Calculated properties

| Compound | System | Theory | Remark | Result |
|---|---|---|---|---|
| hydroxylated monoclinic HfO2(001), with 7.6 bridging OH per nm² | C atom (in C7H12HfNO; bonded to 3 H and N; one of 2 alike) of the adsorbed product of the step O-Hf(C5H5)(NMe2)2* + H2O → O-Hf(C5H5)(NMe2)(OH)* + HNMe2 (earlier: HfCp(NMe2)3 binds at O-H and loses NMe2 as HNMe2), coverage 0.95 per nm² | r2SCAN ΔSCF on r2SCAN+rVV10 geometries | its lab check passed, but had no case like this; the product may have lower forms | core-level C 1s binding energy (from the vacuum level of the adsorbate-free surface, calibrated to one measured line) 290.37 eV |
| (101) surface of α-cristobalite SiO2 with a single-silanol density of 4.9 nm⁻² | C atom (in C8H19MoN2S; bonded to N and 3 C; one of 2 alike) of the adsorbed product of the step O-Mo(NtBu)2(NMe2)* + H2S → O-Mo(NtBu)2(SH)* + HNMe2 (earlier: Mo(NtBu)2(NMe2)2 binds at O-H and loses NMe2 as HNMe2), θ = 0.61 nm⁻² | PBEsol ΔSCF on r2SCAN+rVV10 geometries | its lab check passed, but had no case like this; the product may have lower forms | core-level C 1s binding energy (from the vacuum level of the adsorbate-free surface, calibrated to one measured line) 291.39 eV |
| β-Si3N4 (0001) with surface densities of 6.0 nm⁻² for NH2 and 6.0 nm⁻² for NH | C atom (in a molecule with no bond to the surface; bonded to 3 H and N; one of 10 alike) of intact adsorbed Ta(NMe2)5, θ = 0.67 nm⁻² | r2SCAN ΔSCF on r2SCAN+rVV10 geometries | its lab check passed, but had no case like this | core-level C 1s binding energy (from the vacuum level of the adsorbate-free surface, calibrated to one measured line) 289.95 eV |
| W(110) (clean surface) | C atom (bonded to 3 H and C; one of 4 alike) of intact adsorbed Si(OEt)4, θ = 0.88 nm⁻² | PBEsol ΔSCF on r2SCAN+rVV10 geometries | its lab check passed, but had no case like this; partly dissociated, with a bond stretched by over 18%; at best metastable, as a reacted form is lower | core-level C 1s binding energy (from the Fermi level, calibrated to one measured line) 285.05 eV |
| bare θ-TaN(0001), ending in Ta | C atom (in C2H5; bonded to 3 H and C, and to Ta of the surface) of reacted EtSH (split into C2H5 (on Ta), S (on Ta) and H (on Ta)), θ = 1.12 nm⁻² | PBEsol ΔSCF on r2SCAN+rVV10 geometries | its lab check passed, but had no case like this; the surface is metastable, as it has a lower form; other products may be lower | core-level C 1s binding energy (from the Fermi level, calibrated to one measured line) 284.80 eV |
| clean Ge(100)-p(2×2) with buckled dimers | C atom (bonded to 3 C) of intact adsorbed Ru(EtCp)2, θ = 0.78 nm⁻² | PBEsol ΔSCF on r2SCAN+rVV10 geometries | its lab check passed, but had no case like this; partly dissociated, with a bond stretched by over 18%; less sure, as electrons probably drifted into a level that the hole pulls down | core-level C 1s binding energy (from the vacuum level of the adsorbate-free surface, calibrated to one measured line) 289.36 eV |
| (100)-oriented Si0.5Ge0.5 with a bare surface (tilted dimers, p(2×2) superstructure) | C atom (in C8H13Pt; bonded to 3 C) of reacted Pt(MeCp)Me3 (split into C8H13Pt (on Ge and Si) and CH3 (on Si)), θ = 0.82 nm⁻² | r2SCAN ΔSCF on r2SCAN+rVV10 geometries | its lab check passed, but had no case like this; one random arrangement of the alloy; other products may be lower; less sure, as electrons probably drifted into a level that the hole pulls down | core-level C 1s binding energy (from the vacuum level of the adsorbate-free surface, calibrated to one measured line) 289.62 eV |
| Ru(0001) (clean surface) | C atom (in C7H9Ru; bonded to 3 H and C) of the adsorbed product of the step Ru(EtCp)2 → Ru(EtCp)* + EtCp*, θ = 0.99 nm⁻² | r2SCAN ΔSCF on r2SCAN+rVV10 geometries | its lab check passed, but had no case like this; the product may have lower forms | core-level C 1s binding energy (from the Fermi level, calibrated to one measured line) 284.82 eV |
| hydroxyl-terminated α-Al2O3(0001) at a bridging OH coverage of 15.3 nm⁻² | C atom (in a molecule with no bond to the surface; bonded to 3 H and C) of intact adsorbed SiMe3(OEt), θ = 0.73 nm⁻² | HSE06 ΔSCF on r2SCAN+rVV10 geometries | its lab check passed, but had no case like this | core-level C 1s binding energy (from the vacuum level of the adsorbate-free surface, calibrated to one measured line) 289.71 eV |
| bare diamond(100), with symmetric dimers (2×1) | surface C atom (bonded to H and 3 C; 0.1 Å above the adsorbate-free surface's top heavy atom) beside reacted acetic acid (split into C2H3O2 (on C) and H (on C)), coverage 0.99 per nm² | HSE06 ΔSCF on r2SCAN+rVV10 geometries | other products may be lower | core-level C 1s binding energy (from the vacuum level of the adsorbate-free surface, calibrated to one measured line) 290.31 eV; core-level C 1s binding-energy shift (relative to the substrate's own line) -0.69 eV |
| hydroxylated wurtzite ZnO(0001) surface with 5.6 OH per nm² in bridge sites | C atom (in C5H13InNO; bonded to 3 H and N; one of 2 alike) of the adsorbed product of the step O-InMe(dmp)* + H2O → O-In(OH)(dmp)* + CH4 (earlier: InMe2(dmp) binds at O-H and loses Me as CH4; dmp = 3-dimethylaminopropyl), θ = 0.92 nm⁻² | r2SCAN ΔSCF on r2SCAN+rVV10 geometries | its lab check passed, but had no case like this; the slab has an unscreened polarization field; the slab's own field lowers the top's lines by roughly 0.2 eV against the substrate's; the product may have lower forms | core-level C 1s binding energy (from the vacuum level of the adsorbate-free surface, calibrated to one measured line) 289.31 eV |